Simulation summary

crystal; symmetry; system; functional; surface energy per unit area [J/m^2]
MgLa2Zn (110) surface; Fm-3m, #225; 13.4 Å thick film; r2SCAN+D3(BJ)-ATM; 0.9
Pb2CdSTe2 (11-20) surface; P-3m1, #164; 4.3 Å thick film; HSE06; 0.1